DFT results

r²SCAN+rVV10 gives NbSn2S5Se (No. 156) an a of 3.592 angstrom, a length of lattice vector c of 17.93 angstrom, a D_calc of 4.720 g/cm^3 and a mean nearest-neighbor separation of 2.552 angstrom. MACE-MPA-0 (machine-learned potential) gives Cd4MgO5 (No. 87) an E_form of -1.45 eV atom⁻¹. LDA gives Co5Al4Pb (No. 123) an average volume per atom of 12.0 Å3/atom. HSE06 predicts that CdHg3S4 (No. 25) has an average volume per atom of 25.9 Å3/atom. GGA-PBEsol gives EuLiTeF (No. 129) a Hill-averaged shear modulus GH of 26.84 GPa, an E_VRH of 66.93 GPa, a c11 of 85.18 GPa, a c12 of 20.76 GPa, a c13 of 31.40 GPa and a c33 of 60.70 GPa. GGA-PBEsol gives CaGe2O5 (P-1) (-0.75% biaxial strain in the (001) plane) an E_strain of 1.080 meV atom⁻¹ and a mean in-plane stress (negative in compression) of -1.952 GPa. HSE06+D3 gives CS2 (No. 64) (at 1.5 GPa) an average electron effective mass of 0.84 m₀. r²SCANh predicts that ScGaO3 (No. 15) has a computed direct gap Eg,dir of 5.151 eV. r²SCAN gives ZrNbSe2Te2 (No. 164) (remark: doubtful: it includes the strain energy of another functional's geometry) an E_form of -0.92 eV atom⁻¹. rVV10 predicts that MoNbSeTe3 (P3m1) has a density of states within about 0.4 eV of the Fermi energy of 0.478 states/eV per atom, a spin polarization near the Fermi level of -6.07 % and a largest atomic spin magnetic moment of 0.386 μ_B. vdW-DF2 predicts that Pb2BeZnSe4 (No. 47) has an average volume per atom of 27.8 Å3/atom. HSE06 gives Ca2V3O8 (No. 12) (-1.5% biaxial strain in the (001) plane) a total magnetic moment per atom of 0.23 Bohr magnetons per atom. rev-vdW-DF2+SOC predicts that MnFeSe2 (No. 115) has a density of states within about 0.2 eV of the Fermi energy of 0.868 states/eV per atom, a largest atomic spin magnetic moment of 1.648 μ_B and a magnitude of the largest atomic orbital magnetic moment of 0.047 μ_B. GGA-PBEsol gives Sc2Al3BN6 (No. 146) (+3% biaxial strain in the (0001) plane) an average electron effective mass of 0.97 m₀. HSE06 gives Mg4IrPtAl2 (No. 187) (+2% biaxial strain in the (0001) plane, other dimensions held) a computed VBM–CBM gap of 0.00 eV. r²SCAN gives tetragonal SrCuO2 (+1.5% uniaxial strain along [001]) a mean transverse normal strain of -0.175 %.